{"compound": "amorphous Si3N4 with 4.3 NH2 and 4.3 NH per nm²", "system": "(cyclopentadienyl)tris(dimethylamido)hafnium adsorbed, 1.16 nm² cell", "method": "transition-state theory on HSE06-D3(BJ)//r²SCAN+rVV10", "remark": "not checked against measurements; a lower, reacted state exists; one patch of a glass that a learned potential made; the slab has a lower form", "Ea(molecular desorption, 250 °C) in the Arrhenius rate law [eV]": 1.10, "log10 k_des (k_des in s⁻¹) for desorption of the intact molecule at 150 °C": 6.1, "log10 k_des (k_des in s⁻¹) for desorption of the intact molecule at 250 °C": 8.6, "log10 k_des (k_des in s⁻¹) for desorption of the intact molecule at 350 °C": 10.3, "log10 k_des (k_des in s⁻¹) for desorption of the intact molecule at 450 °C": 11.5}
{"compound": "amorphous HfO2 film surface with an areal OH density of 6.7/nm²", "system": "tetrakis(ethylmethylamido)hafnium adsorbed on a full inhibitor layer of ethanol (bound by EtOH + OH* → C2H5O* + H2O; 5.9 per nm²), less one molecule per cell,, surface cell area 1.19 nm²", "method": "transition-state theory on optB88-vdW//r²SCAN+rVV10", "remark": "not checked against measurements; crowded by its periodic images; one patch of a glass that a learned potential made; with estimated vibrations", "Ea(molecular desorption, 250 °C) in the Arrhenius rate law [eV]": 1.21, "log10 k_des (k_des in s⁻¹) for desorption of the intact molecule at 150 °C": 6.0, "log10 k_des (k_des in s⁻¹) for desorption of the intact molecule at 250 °C": 8.8, "log10 k_des (k_des in s⁻¹) for desorption of the intact molecule at 350 °C": 10.7}